First-principles data

According to DFT (r2SCAN), O_i near the SiO2/4H-SiC interface on the polar c-plane faces (4.6 Å into the 4H-SiC from interface 1, the Si face, (0001), of 4H-SiC against SiO2, bonded to 1 C + 1 Si at charge 0, bonded to 3 Si at charge -2) (remark: one site in one model; shallow levels aren't counted) has a stable charge state at the VBM of 4H-SiC of 0.00 e and a q at E_F = E_CBM (4H-SiC) of -2 e.